Within DFT (r2SCAN), a CuBS2(110) slab (space group I-42d) is found to have a surface formation energy of 0.36 J/m^2.

Within DFT (r2SCAN), the (210) surface of CsCl-type LiPd (space group Pm-3m) is found to have a surface formation energy of 1.20 J/m^2.